Simulation summary

InGaZnO4 in the amorphous state, Ga atom (bonded to 6 O; 3.82 Å from the defect) at interstitial H (charge -1; as a hydroxyl; nearest metals Ga at 2.3 Å, Ga at 2.4 Å, Ga at 2.7 Å, Zn at 2.7 Å and Zn at 2.7 Å) | r²SCAN (remark: such values missed their lab check; a learned potential made the glass; the structure isn't a minimum in HSE06; it may ionize in a larger cell; metals trap two of the electrons, and in HSE06 such forms are almost never as stable as charge +1; includes a lasting rearrangement of the glass) | ⁷¹Ga quadrupole coupling C_Q (eQV_zz/h) -15.6 MHz | η (EFG) 0.77